Simulation summary

r2SCAN+rVV10 predicts that amorphous N52Si48 at 2.539 g/cm³ (remark: a learned potential made the glass) has a Cahill-Pohl minimum thermal conductivity at 300 K of 1.4 W/(m K), a Cahill-Pohl minimum thermal conductivity at high temperature of 2.0 W/(m K), a longitudinal speed of sound of 9.05 km/s and a transverse speed of sound of 5.45 km/s.